{"formula": "TiAu₂", "sg": "I4/mmm, No. 139", "case": "(001) facet, 8.5 Å thick film", "xc": "DFT-PBE", "remark": "doubtful", "surface energy γ [J m⁻²]": 1.72}
{"formula": "InGaO3", "sg": "R-3", "case": "(0001) surface, 14.3 Å film", "xc": "WC", "remark": "doubtful: it includes the strain energy of another functional's geometry", "surface energy γ [J m⁻²]": 1.20}
{"formula": "Co6Pd", "sg": "C2/m", "case": "(100) surface, 4.2 Å film", "xc": "MACE-MPA-0 (machine-learned potential)", "surface energy γ [J m⁻²]": 2.23}
{"formula": "LaTeF", "sg": "P4/nmm", "case": "(100) surface, 8.5 Å film", "xc": "SevenNet-0+D3(BJ) (machine-learned potential)", "surface energy γ [J m⁻²]": 0.81}
{"formula": "CoAgCu", "sg": "P3m1", "case": "(11-20) surface, 6.6 Å film", "xc": "EAM (force field)", "remark": "not the ground state", "surface energy γ [J m⁻²]": 1.40}
{"formula": "Y₂O₃", "sg": "R3̄c, No. 167", "case": "(0001) facet, 10.1 Å thick film", "xc": "MACE-MPA-0+D3(BJ) (machine-learned potential)", "surface energy γ [J m⁻²]": 1.69, "observed": "Y2O3 (cubic, Ia-3): mean surface energy = 1.66 J/m² (surface enthalpy)"}
{"formula": "MgZnO₂", "sg": "P3m1, No. 156", "case": "(112̄0) facet, 9.8 Å thick film", "xc": "DFT (LDA)", "remark": "doubtful: it includes the strain energy of another functional's geometry", "surface energy γ [J m⁻²]": 1.53}
{"formula": "geversite (PtSb₂)", "case": "(001) facet, 6.5 Å thick film", "xc": "SevenNet-l3i5 (machine-learned potential)", "surface energy γ [J m⁻²]": 0.57}
{"formula": "HfZrC₂", "sg": "P4/mmm, No. 123", "case": "(110) facet, 4.7 Å thick film", "xc": "DFT-PBE", "surface energy γ [J m⁻²]": 1.74}
{"formula": "orthorhombic NiGe", "sg": "Pnma", "case": "(100) surface, 5.3 Å film", "xc": "PET-OMat-S (machine-learned potential)", "surface energy γ [J m⁻²]": 1.52}
{"formula": "HCdOCl", "sg": "P6₃mc, No. 186", "case": "(112̄0) facet, 9.1 Å thick film", "xc": "DFT (LDA)", "remark": "doubtful: it includes the strain energy of another functional's geometry", "surface energy γ [J m⁻²]": 0.57}
{"formula": "NaPtInPb", "sg": "F4̄3m, No. 216", "case": "(110) facet, 4.9 Å thick film", "xc": "DFT-PBEsol", "surface energy γ [J m⁻²]": 0.32}
{"formula": "Ru₂CoSn", "sg": "Fm3̄m, No. 225", "case": "(110) facet, 4.4 Å thick film", "xc": "SevenNet-l3i5 (machine-learned potential)", "surface energy γ [J m⁻²]": 1.46}
{"formula": "GaN", "case": "(101̄0) facet, 11.0 Å thick film", "xc": "r2SCAN+D4", "remark": "doubtful: it includes the strain energy of another functional's geometry", "surface energy γ [J m⁻²]": 2.11}
{"formula": "CoAuAs₂S₂", "sg": "P2₁, No. 4", "case": "(100) facet, 11.8 Å thick film", "xc": "DFT-PBE", "surface energy γ [J m⁻²]": 0.36}
{"formula": "LiAg₃", "sg": "I4/mmm, No. 139", "case": "(100) facet, 6.0 Å thick film", "xc": "WC", "remark": "doubtful: it includes the strain energy of another functional's geometry", "surface energy γ [J m⁻²]": 0.99}
{"formula": "L11 PtCu", "case": "(101̄0) facet, 6.3 Å thick film", "xc": "WC", "remark": "doubtful: it includes the strain energy of another functional's geometry", "surface energy γ [J m⁻²]": 2.14}
{"formula": "BaAlSiH", "sg": "P3m1, No. 156", "case": "(112̄0) facet, 4.3 Å thick film", "xc": "DFT-PBE", "remark": "doubtful: it includes the strain energy of another functional's geometry", "surface energy γ [J m⁻²]": 0.77}
{"formula": "VNiF", "sg": "R3m, No. 160", "case": "(112̄0) facet, 6.6 Å thick film", "xc": "revPBE", "remark": "doubtful: it includes the strain energy of another functional's geometry", "surface energy γ [J m⁻²]": 1.08}
{"formula": "Sc₃RuC₄", "sg": "Immm, No. 71", "case": "(100) facet, 8.2 Å thick film", "xc": "MACE-MPA-0 (machine-learned potential)", "surface energy γ [J m⁻²]": 1.76}
{"formula": "Al₅P₄As", "sg": "Imm2, No. 44", "case": "(100) facet, 7.8 Å thick film", "xc": "PET-OMAD-S (machine-learned potential)", "surface energy γ [J m⁻²]": 0.96}
{"formula": "TiVC₂", "sg": "P4/mmm, No. 123", "case": "(110) facet, 6.3 Å thick film", "xc": "DFT-r2SCAN", "surface energy γ [J m⁻²]": 1.44}
{"formula": "ThBiSe", "sg": "P4/nmm, No. 129", "case": "(001) facet, 8.7 Å thick film", "xc": "DFT-PBEsol", "surface energy γ [J m⁻²]": 0.71}
{"formula": "NiCuIn", "sg": "P3m1, No. 156", "case": "(112̄0) facet, 8.7 Å thick film", "xc": "DFT (LDA)", "remark": "doubtful: it includes the strain energy of another functional's geometry", "surface energy γ [J m⁻²]": 1.43}
{"formula": "B27 TiSi", "case": "(100) facet, 12.9 Å thick film", "xc": "PET-MAD-S 1.6 (machine-learned potential)", "surface energy γ [J m⁻²]": 2.66}
{"formula": "ZrO₂", "sg": "Pca2₁, No. 29", "case": "(010) facet, 15.3 Å thick film", "xc": "DFT-r2SCAN", "surface energy γ [J m⁻²]": 1.93, "observed": "ZrO2 (monoclinic, P21/c): mean surface energy = 2.9 J/m² (surface enthalpy, hydrated surface, averaged over facets, calorimetry on nanoparticles)"}
{"formula": "BiSbSe₃", "sg": "Pnma, No. 62", "case": "(100) facet, 11.6 Å thick film", "xc": "PBE+D3(BJ)", "remark": "doubtful: it includes the strain energy of another functional's geometry", "surface energy γ [J m⁻²]": 0.33}
{"formula": "InSb", "case": "(110) facet, 13.8 Å thick film", "xc": "SevenNet-l3i5 (machine-learned potential)", "surface energy γ [J m⁻²]": 0.28}
{"formula": "alpha-BeO", "case": "(112̄0) facet, 13.5 Å thick film", "xc": "PW91", "remark": "doubtful: it includes the strain energy of another functional's geometry", "surface energy γ [J m⁻²]": 1.41}
{"formula": "Si₃CGe₂", "sg": "P3m1, No. 156", "case": "(112̄0) facet, 9.1 Å thick film", "xc": "PET-OMat-S (machine-learned potential)", "surface energy γ [J m⁻²]": 0.50}
{"formula": "Pb₄SnSe₅", "sg": "I4/mmm, No. 139", "case": "(110) facet, 6.1 Å thick film", "xc": "DFT-r2SCAN", "remark": "doubtful: it includes the strain energy of another functional's geometry", "surface energy γ [J m⁻²]": 0.15}
{"formula": "In2Te5", "sg": "I4/m", "case": "(100) surface, 8.0 Å film", "xc": "DFT-PBEsol", "surface energy γ [J m⁻²]": 0.24}